Computed values

Crystal & Symmetry & Case & Functional & Result \\
\hline
Y$_3$GeTe$_2$ & C2/m & I$_{Te}$ defect (site 1 of 3), 1 in 12 & PBEsol & DOS within ~0.4 eV of E$_F$ 0.343 states/eV per atom \\
SrCaRhAgN & Pmmm & - & HSE06 & calculated VBM–CBM gap 0.0 eV \\